Simulation summary

1. wurtzite BeS, -1% biaxial strain in the (0001) plane: DFT-PBEsol lowest optical phonon at the zone centre (negative if imaginary) 156.2 cm⁻¹, mean lattice thermal conductivity at 300 K 165.1 W/(m K), lattice thermal conductivity across the c axis at 300 K 172.3 W/(m K), lattice thermal conductivity along the c axis at 300 K 150.6 W/(m K), mean lattice thermal conductivity at 300 K with a single isotope of each element 182.0 W/(m K)